Computed values

At the rev-vdW-DF2 level, Rh(cod)Cp adsorbed on Rh(111) (cod: 1,5-cyclooctadiene) (remark: this method missed its lab check on binding energies) shows a harmonic-oscillator adsorption free energy at 10 Pa, 200 °C of -0.19 eV, a harmonic-oscillator adsorption free energy at 10 Pa, 300 °C of 0.09 eV and a harmonic-oscillator adsorption free energy at 10 Pa, 400 °C of 0.37 eV.
According to rev-vdW-DF2, SiH3OCH(CH2N(CH3)2)(CH3) adsorbed on Cu(111) (remark: this method missed its lab check on binding energies; some starts fell apart, so it may be short-lived) has a harmonic-oscillator adsorption free energy at 10 Pa, 200 °C of 0.61 eV, a harmonic-oscillator adsorption free energy at 10 Pa, 300 °C of 0.86 eV and a harmonic-oscillator adsorption free energy at 10 Pa, 400 °C of 1.10 eV.
According to r2SCAN+rVV10//rev-vdW-DF2, an adsorbed I atom on the Si-terminated PtSi(011) surface (axes b < a < c) (remark: the same calculation in rev-vdW-DF2 missed its lab check on binding energies) has a harmonic-oscillator adsorption free energy at 10 Pa, 200 °C of -1.89 eV, a harmonic-oscillator adsorption free energy at 10 Pa, 300 °C of -1.69 eV and a harmonic-oscillator adsorption free energy at 10 Pa, 400 °C of -1.49 eV.
According to r2SCAN+rVV10//rev-vdW-DF2, SiI3OH(ads) on Si-terminated WSi2(112), tetragonal phase (remark: the same calculation in rev-vdW-DF2 missed its lab check on binding energies) has a harmonic-oscillator adsorption free energy at 10 Pa, 200 °C of 0.53 eV, a harmonic-oscillator adsorption free energy at 10 Pa, 300 °C of 0.82 eV and a harmonic-oscillator adsorption free energy at 10 Pa, 400 °C of 1.10 eV.